Calculated properties

Ti2InN (P63/mmc), (0001) surface / PET-MAD, on structures that it relaxed and DFT didn't (remark: on the Ti side of (0001), next to Ti) / MLIP activation barrier E_a for dissociation of adsorbed CO at MLIP-optimized geometries: 0.97 eV / E_TS for CO dissociation (relaxed and evaluated with an ML potential): -2.13 eV / CO dissociation final-state energy E_FS (adjacent fragments, ML potential energies and geometries): -5.12 eV
(131)-oriented Mn1 Ni5 surface (Cmmm) / PET-MAD, on structures that it relaxed and DFT didn't (remark: on (131), next to Mn and Ni) / MLIP activation barrier E_a for dissociation of adsorbed CO at MLIP-optimized geometries: 2.12 eV / E_TS for CO dissociation (relaxed and evaluated with an ML potential): -0.27 eV / CO dissociation final-state energy E_FS (adjacent fragments, ML potential energies and geometries): -2.08 eV